Simulation summary

We ran RPBE//r2SCAN+rVV10 on the etch step Br2(g) → Br (on 1 N and 1 Si) + Br (on 1 Si) (Br2 breaking its Br-Br bond) on bare β-Si3N4(0001) (1.50 nm² cell) (remark: not checked against measurements; the surface is metastable, as it has a lower form) and found that its adsorption energy ΔE$_{ads}$ of the unreacted species (more negative = more strongly bound) is -0.74 eV, its relative energy of the product (separated reactants = 0) is -0.69 eV and its energy change for the same dissociation from isolated reactants to the lowest-energy product found, in any bonding arrangement is -1.19 eV. We ran r2SCAN+rVV10 on the reaction O-AlMeCl* + N2O → O-AlCl(OMe)* + N2 (oxidant's insertion; following O-H* + AlMe2Cl → O-AlMeCl* + CH4; the grafted Al is bonded to one O and one OH of the surface) on (101) face of α-cristobalite (SiO$_{2}$) bearing 4.9 single silanols (≡Si–OH) per square nanometre (1.63 nm² surface cell) (remark: not checked against measurements) and found that its binding energy of the reactant to the surface (negative if bound) is -0.31 eV, its E(separated products) − E(separated reactants) is -3.36 eV, its ΔE$_{rxn}$ from separated reactants to products still adsorbed on the surface is -3.50 eV and its desorption energy of the gas-phase product is 0.13 eV.